Calculated properties

HSE06 hybrid DFT gives Sr₃Mg₂Ag₂Bi₄ (P3̄m1, trigonal) (-1.2% isotropic strain within the (0001) plane) a calculated band gap of 0.2 eV. HSE06+D3 predicts that C₁₀H₄N₂S₂ (P1̄, triclinic) (+0.5% isotropic strain within the (010) plane) has a calculated band gap of 2.7 eV. GGA-PBEsol predicts that V3W (Immm) has a mean atomic volume of 14 Å³ per atom. RPA@r2SCAN gives ZrAuGa (P6̄m2, hexagonal) (remark: doubtful: it includes the strain energy of another functional's geometry) a formation energy per atom of -0.6 eV per atom. GAM gives Al₆C₃N₂ (R3̄m, rhombohedral) (+0.5% strain applied along the [11̄00] axis) an E(ε) − E(0) of 0.124 meV atom⁻¹ and a uniaxial stress σ (positive in tension) of 1.070 GPa. r2SCAN meta-GGA gives Ir3CuAl4 (P4/mmm) a mean atomic volume of 13 Å³ per atom. vdW-DF-cx gives MgKCl₃ (R3̄, rhombohedral) (remark: doubtful: it includes the strain energy of another functional's geometry) a formation energy per atom of -2.2 eV per atom. r2SCAN meta-GGA gives V₈W (I4/mmm, tetragonal) a bulk modulus B_0 of 206 GPa. vdW-DF gives AsSBr (P1̄, triclinic) (remark: doubtful: the cells may differ in a second way, such as a distortion that only some of them made, so their differences needn't come from the stated change) an electron band mass of 0.36 mₑ. r2SCAN meta-GGA gives Ni₂Al₃ (I4/mmm, tetragonal) a D_calc of 5.284 g/cc, a mean nearest-neighbour (NN) spacing of 2.459 Å, a unit-cell edge length a of 2.970 Å, a c lattice constant of 14.13 Å and an avg. NN distance at the Ni site (8 neighbors) of 2.494 Å. As measured, Ni2Al3 (hexagonal, P-3m1) has a density of 4.76 g/cm³. r2SCAN meta-GGA predicts that Ag₈Pb (I4/mmm, tetragonal) has a unit-cell edge length a of 8.917 Å, a c lattice constant of 4.184 Å, a D_calc of 10.68 g/cc and a mean nearest-neighbour (NN) spacing of 2.875 Å. HSE06 hybrid DFT predicts that HfPdFeGa (I4̄m2, tetragonal) (shear strain of +1.2% between the [001] and [110] directions) has a density of states within about 0.4 eV of the Fermi energy of 0.244 states/eV per atom and a largest on-site spin moment of 2.768 μ_B. r2SCAN+D3(BJ) predicts that SnPt₃S₈ (P3̄m1, trigonal) (keeping the SnPt₃Se₈ lattice) has a calculated direct gap E_g,dir of 1.064 eV. PET-OMat-S (machine-learned potential) gives Lu2GeTe (I-42d) a bulk modulus B_0 of 38 GPa. HSE06+BSE gives C₇H₅P (Pc, monoclinic) (at a pressure of 1.5 GPa) an exciton binding energy (lowest direct state) of 1.311 eV and an energy of the first bright exciton of 2.561 eV. GGA-PBEsol predicts that Li2CdSnS4 (I-42m) has a Debye temperature derived from elastic moduli of 253.3 K.